1. methyl-terminated amorphous SiO2 with residual OH (2.8 Si-CH3 and 1.4 OH per nm²), a model of SiOCH, reaction O-H* + Ru(tmm)(CO)3 → O-Ru(CO)3(tmm·H)* (Ru(tmm)(CO)3 = tricarbonyl(trimethylenemethane)ruthenium) at a full inhibitor layer of (dimethylamino)dimethyl(3,3,3-trifluoropropyl)silane (bound by SiMe2(C2H4CF3)(NMe2) + H* → SiC5H10F3* + C2H7N; 0.7 per nm²), 1.45 nm² cell, gas at 10 Pa: transition-state theory on ωB97M-V//r2SCAN+rVV10 (remark: not checked against measurements; an unconfirmed saddle; includes a rearrangement of the surface; one patch of a glass that a learned potential made; the product can fall back, so it assumes a further step that takes 1 s; the slab may have a lower form; with estimated vibrations) log10 of the net rate per site in s⁻¹ at 150 °C, for this reaction in the absence of competing ones -20.7, log10 of the net rate per site in s⁻¹ at 250 °C, for this reaction in the absence of competing ones -18.5, log10 of the net rate per site in s⁻¹ at 350 °C, for this reaction in the absence of competing ones -17.7
2. a-Si3N4 slab terminated by NH2 (4.3 nm⁻²) and NH (4.3 nm⁻²), reaction [C4H8O]* + Ru(tmm)(CO)3 → [C4H8O]Ru(tmm)(CO)2* + CO (Ru(tmm)(CO)3 = tricarbonyl(trimethylenemethane)ruthenium) at a full inhibitor layer of butanal (bound by butanal → C4H8O*; 0.9 per nm²), 1.16 nm² cell, gas at 10 Pa: transition-state theory on optB88-vdW//r2SCAN+rVV10 (remark: not checked against measurements; a spectator ligand has slipped on or left its metal; its edge-sharing tetrahedra may be unusually reactive; one patch of a glass that a learned potential made; the slab has a lower form; with estimated vibrations) log10 of the net rate per site in s⁻¹ at 150 °C, for this reaction in the absence of competing ones -24.1, log10 of the net rate per site in s⁻¹ at 250 °C, for this reaction in the absence of competing ones -19.5, log10 of the net rate per site in s⁻¹ at 350 °C, for this reaction in the absence of competing ones -16.4
3. Ru (0001), bare, reaction [S]* + Hf(NMe2)4 → NMe2* + [S]Hf(NMe2)3* (Hf(NMe2)4 = tetrakis(dimethylamido)hafnium) at a full inhibitor layer of benzenethiol (bound by PhSH → C6H5* + S* + ½ H2; 1.9 per nm²), 1.57 nm² cell, gas at 10 Pa: transition-state theory on rev-vdW-DF2//r2SCAN+rVV10 (remark: not checked against measurements; from a constrained structure, not a true saddle; the product can fall back, so it assumes a further step that takes 1 s; with estimated vibrations) log10 of the net rate per site in s⁻¹ at 150 °C, for this reaction in the absence of competing ones -30.1, log10 of the net rate per site in s⁻¹ at 250 °C, for this reaction in the absence of competing ones -28.2, log10 of the net rate per site in s⁻¹ at 350 °C, for this reaction in the absence of competing ones -26.8